{"compound": "LuWO4Cl", "space_group": "No. 129", "method": "r²SCAN", "shear modulus [GPa]": 17, "Young's modulus [GPa]": 46}
{"compound": "CdAs4", "space_group": "No. 14", "method": "HSE", "computed band gap [eV]": 0.30}
{"compound": "chalcocyanite (CuSO4)", "method": "r²SCAN+U+rVV10", "density [g/cm³]": 3.98, "energy above competing phases [meV/atom]": -76, "measured": "density = 3.902 g/cm³ (chalcocyanite, synthetic, from X-ray cell)"}
{"compound": "La12Nb3ReO28", "space_group": "No. 6", "method": "HSE", "volume [Å³/atom]": 15.0}
{"compound": "GaF", "space_group": "Fm-3m", "method": "r²SCAN", "formation energy [eV/atom]": -1.37}
{"compound": "Fe6Co6Si5Te3", "space_group": "No. 174", "method": "r²SCAN", "formation energy [eV/atom]": -0.04}
{"compound": "Co3Ni4Ga5", "space_group": "Pmm2", "method": "r²SCAN", "computed band gap [eV]": 0.00}
{"compound": "W8ReAl2Si6", "space_group": "No. 107", "method": "r²SCAN", "volume [Å³/atom]": 14.3}